## BeRh2O4 (Fd-3m)
DFT (r2SCAN) results
formation energy per atom: -1.4 eV per atom

## NaLaOsH₆ (F4̄3m)
DFT (r2SCAN) results
average volume per atom: 11 Å³ per atom

## Ca₂Ti₂P₂H (I4/mmm)
linear response in PBEsol results
electron-phonon coupling constant λ: 0.31

## Ta2V3Ga (Amm2)
DFT (r2SCAN) results
average volume per atom: 15 Å³ per atom